Simulation summary

Q: What does rVV10 give for C12H4P2Se2 (space group P-1) (at 4 GPa)?
A: The calculated band gap is 0.18 eV.